Simulation summary

With HSE06 on r2SCAN geometries, we obtain for an O atom (bonded to 1 In and 3 Zn; 3.07 Å from the defect) at an O vacancy holding one H (charge -1; as H on metal; the missing O was bonded to 3 In and 1 Zn; nearest metals In at 2.2 Å, In at 2.2 Å, Zn at 2.3 Å, In at 2.3 Å and Ga at 3.2 Å) in amorphous InGaZnO_x (In/Ga/Zn molar ratio 4/2/3) (remark: such values missed their lab check; a learned potential made the glass; it may ionize in a larger cell; metals trap two of the electrons, and in HSE06 such forms are almost never as stable as charge +1; the sign means little, as η is near 1) a C_Q(¹⁷O) of 3.25 MHz.

With LAK on r2SCAN geometries, we obtain for an O atom (bonded to 2 In, 1 Ga and 1 Zn; 2.63 Å from the defect) at an O vacancy (charge +2; the missing O was bonded to 1 In, 1 Ga and 2 Zn; nearest metals Ga at 1.9 Å, In at 2.1 Å, Zn at 2.5 Å, Zn at 2.5 Å and In at 3.7 Å) in amorphous InGaZnO4 quenched at 3 K/ps (remark: such values missed their lab check; a learned potential made the glass; the sign means little, as η is near 1) a C_Q(¹⁷O) of 3.25 MHz.

With HSE06 on r2SCAN geometries, we obtain for an O atom (bonded to 1 Ga and 2 Zn at 1.84 to 1.89 Å) in amorphous InGaZnO_x (In/Ga/Zn molar ratio 1/3/6) (quenched sample no. 3, free of defects) (remark: such values missed their lab check; a learned potential made the glass) a C_Q(¹⁷O) of 5.80 MHz.